First-principles data

According to r2SCAN, an O atom (bonded to 2 In, 1 Ga and 1 Zn; 3.50 Å from the defect) at an O vacancy (charge 0; the missing O was bonded to 2 In and 1 Ga; nearest metals In at 1.7 Å, In at 1.9 Å, Ga at 2.3 Å, In at 3.3 Å and In at 3.7 Å) in amorphous multicomponent oxide with In, Ga and Zn cations in a mole ratio of 3:1:2 (remark: not checked against measurements; a learned potential made the glass; it may ionize in a larger cell; with the core hole its sign may differ) has an O 1s XPS binding energy shift (initial-state approximation) referenced to the mean of all O sites in the defect-free film of 0.49 eV and an initial-state O 1s core-level binding energy shift relative to the same atom in the defect-free structure of -0.12 eV.

According to ωB97X-D3(BJ), gaseous InMe(NH2)⁺ (singlet, cation of: amido(methyl)indium) has a vibrational zero-point energy of 1.658 eV, a lowest harmonic frequency of 44 cm-1 and a highest harmonic vibrational frequency of 3691 cm-1.

According to RPBE//rev-vdW-DF2, the surface reaction NO_ad → N_ad + O_ad on the mixed Ru–Si termination of RuSi(110) (structure type CsCl) (remark: not checked against measurements) has a reaction energy with each species adsorbed separately of -1.01 eV.

In the lab, GaN (P63mc) shows a defect level below the conduction band of 30 meV (for Ge, donor, Ga site, optical studies). At the DD-RSH-CAM + a hydrogenic model with r²SCAN's band mass level, Ge substituting for Ga (Ge(Ga)) in hexagonal GaN (remark: this method missed its lab check) shows a (1+/0) charge transition level above the VBM of 3.61 eV and a (1+/0) charge transition level below the CBM of 0.03 eV.

At the r²SCAN + transition-state theory level, missing oxygen atom in the amorphous In₂O₃ network (180-atom cell, configuration 2) (remark: a learned potential made the glass; not checked against measurements; corrected for the glass's own relaxation) shows an activation energy E_a for diffusion of the defect with charge +2 between 100 and 400 °C of 1.14 eV and a log10 of the diffusion pre-exponential factor D_0 in cm²/s, charge state +2, 100 to 400 °C of -2.0.

According to TASK, V_O–H complex near the a-HfO₂/a-InGa₃Zn₂O₈ interface (in the amorphous InGa₃Zn₂O₈, 0.7 Å away from interface 1) (remark: one site in one model; shallow levels aren't counted; the passivant doesn't stay bonded at the defect; its depth differs with its charge) has an equilibrium trap charge state with E_F at E_v of a-InGa₃Zn₂O₈ of 3 e and a stable charge state at the CBM of amorphous InGa₃Zn₂O₈ of 1 e.

According to r²SCAN+rVV10//rev-vdW-DF2, the reaction SiF₃I(a) → SiF₃(a) + I(a) on RhSi(011) in the MnP structure with Si termination (axes b < a < c) (remark: the same calculation in rev-vdW-DF2 missed its lab check) has an activation energy from the adsorbed reactant of 0.46 eV and a transition-state energy referenced to the vapour-phase reactant of -0.05 eV.

At the a collision-limit estimate on ωB97M(2)//PBE0-D3(BJ) level, the gas-phase reaction Sc(EtCp)3 → Sc(EtCp)2 + EtCp (remark: not checked against measurements) shows a log10 of the upper-bound first-order rate constant (s⁻¹) in the high-pressure limit at 200 °C of -13.5, a log10 of the upper-bound first-order rate constant (s⁻¹) in the high-pressure limit at 300 °C of -7.4 and a log10 of the upper-bound first-order rate constant (s⁻¹) in the high-pressure limit at 400 °C of -3.2.